{"compound": "A15 Mo3Si", "space_group": "Pm-3n", "method": "RPBE", "DFT-RPBE adsorption energy E_ads of O [eV]": -1.31, "DFT-RPBE adsorption energy E_ads of C [eV]": 1.71, "difference in energy of adsorption (C minus O) at the GGA-RPBE level [eV]": 3.02}
{"compound": "Nb3Al3C", "space_group": "Fd-3m", "system": "(100) surface", "method": "DFT (r2SCAN)", "surface energy σ [J/m²]": 2.50}
{"compound": "Cd4 S5 Zn1", "space_group": "#82", "method": "G0W0 with spin-orbit coupling", "calculated electronic band gap [eV]": 2.52}
{"compound": "Sc5 Te3(021) slab", "space_group": "#62", "method": "DFT (r2SCAN)", "WF [eV]": 3.36}
{"compound": "Re1 S24 Sc23 Se24", "space_group": "#1", "method": "DFT (r2SCAN)", "remark": "the magnetic order is undecided", "largest atom-resolved magnetic moment [μB]": 1.25, "magnetization [T]": 0.02, "energy by which FM order is favored over the best competing order [meV per magnetic atom]": 0.0}
{"compound": "Cd3 Cl1 F5", "space_group": "#10", "method": "r²SCAN+rVV10", "E_f [eV/atom]": -2.29}
{"compound": "face-centered cubic Ir", "method": "DFT (r2SCAN)", "mass per unit volume [g/cm3]": 22.47, "energy relative to the most stable decomposition products [meV atom⁻¹]": 0, "cohesion energy [eV/atom]": 7.12, "DOS(E_F) [per eV per atom]": 0.87, "observed": "density = 22.5 g/cm³ (fcc, 293 K), cohesive energy = 6.93 eV per atom (fcc, 0 K)"}
{"compound": "TiW7", "space_group": "P4/mmm", "system": "(100) surface", "method": "BEEF-vdW, on RPBE's structures", "E_ads(H) from BEEF-vdW [eV]": -0.81}
{"compound": "Cu2ZnSnTe2Se2", "space_group": "C2", "method": "r²SCAN+rVV10", "K_0 [GPa]": 60}
{"compound": "In1 Tc2 Zr3", "space_group": "#123", "method": "r²SCAN+rVV10", "K_0 [GPa]": 145}
{"compound": "Ge1 Te2", "space_group": "#122", "method": "r²SCAN+rVV10", "E_f [eV/atom]": -0.02}
{"compound": "Hf3 O1 Zr1", "space_group": "#8", "method": "DFT (r2SCAN)", "mass per unit volume [g/cm3]": 11.49, "energy relative to the most stable decomposition products [meV atom⁻¹]": 59, "cohesion energy [eV/atom]": 6.67, "DOS(E_F) [per eV per atom]": 0.53}
{"compound": "Co3 Ni1 O8", "space_group": "#166", "method": "r²SCAN+U+rVV10", "interlayer sliding barrier [meV/Å^2]": 1.54, "energy barrier for interlayer sliding at the more resistant gap if two exist [meV/Å^2]": 1.54}
{"compound": "π-GdBO₃", "space_group": "#15", "method": "r²SCAN (on a learned potential's structures, which DFT didn't relax again where its forces were small, with any size correction from that potential's own relaxations)", "migration barrier E_m for 3D O diffusion by the vacancy mechanism [eV]": 2.13}
{"compound": "Cr1 Dy4 Ga12(111) slab", "space_group": "#229", "method": "RPBE", "DFT-RPBE adsorption energy E_ads of N [eV]": -0.96}
{"compound": "cubic CdO₂", "space_group": "#205", "method": "DFT (r2SCAN)", "mass per unit volume [g/cm3]": 6.39, "energy relative to the most stable decomposition products [meV atom⁻¹]": 177, "cohesion energy [eV/atom]": 2.92}
{"compound": "BeIn2SiN4", "space_group": "I-4", "method": "the study of doping limits (r²SCAN, against HSE06's band edges)", "depth of the n-type pinning level below the bottom of the conduction band [eV]": -0.71, "p-type doping limit relative to the valence band maximum [eV]": 1.55}
{"compound": "C4 Na2 O8 Sn1", "space_group": "#15", "method": "DFT (r2SCAN)", "E_f [eV/atom]": -1.46}
{"compound": "O7 Sr3 Zr2", "space_group": "#139", "method": "a calculation of effective masses (r²SCAN on HSE06's structure, without spin-orbit coupling)", "magnitude of the exchange splitting of the valence band edge [eV]": 0.00}
{"compound": "Ac1 Li1 S2(110) slab", "space_group": "#14", "method": "band alignment in G0W0 (on r²SCAN's bands)", "remark": "about 0.4 eV more on a face of like energy", "ionization energy (G0W0) [eV]": 5.81, "depth of the G0W0 conduction band minimum below the vacuum level at the most stable surface [eV]": 2.16}
{"compound": "Au2 Nd2 Zn15(101̄1) slab", "space_group": "#166", "method": "DFT (r2SCAN)", "WF [eV]": 3.81}
{"compound": "Os1 Ta2 Tc1", "space_group": "#225", "method": "DFT (r2SCAN)", "K_0 [GPa]": 294}
{"compound": "Ag(C₄H₆N₂S)(NO₃)", "space_group": "#2", "method": "r²SCAN+rVV10", "E_f [eV/atom]": -0.13}
{"compound": "Hf1 Se1", "space_group": "#187", "method": "DFT (r2SCAN)", "elongation of the Wulff polyhedron": 1, "particle flatness (Wulff model)": 1.04, "surface area fraction of the dominant form on the equilibrium crystal shape [%]": 50, "⟨γ⟩_Wulff [J/m²]": 1.45, "energy of formation for a particle 5 nanometres in size [eV/atom]": -1.115, "sphericity of the Wulff shape": 0.98}
{"compound": "Bi4 O4 Se3", "space_group": "#38", "system": "Sc incorporated on the Bi sublattice", "method": "the study of a defect (r²SCAN, along one configuration coordinate)", "full width at half maximum of the defect emission at 300 K [eV]": 0.43, "Huang–Rhys parameter S of the defect center": 39.7}
{"compound": "Al2 S3", "space_group": "#166", "method": "r²SCAN+rVV10", "K_0 [GPa]": 47}
{"compound": "Fe7 O15 Ti3", "space_group": "#2", "method": "r²SCAN+U", "mean atomic volume [Å³ per atom]": 10.4}
{"compound": "Nb2 Pt1 Zr2(001) slab", "space_group": "#139", "method": "r²SCAN+rVV10", "WF [eV]": 4.34}
{"compound": "Sn2 Y1(151) slab", "space_group": "#63", "method": "DFT (PBEsol)", "surface energy σ [J/m²]": 1.03}
{"compound": "Ge2 Mn1 Se4", "space_group": "#166", "method": "r²SCAN+rVV10", "mean atomic volume [Å³ per atom]": 21.8}
{"compound": "SrMgFe2Ti2(PO4)6", "space_group": "R3", "method": "r²SCAN+U", "E_f [eV/atom]": -2.68}
{"compound": "cubic AlAs", "method": "hybrid DFT (HSE06)", "calculated electronic band gap [eV]": 2.10, "observed": "band gap = 2.2 eV (0 K)"}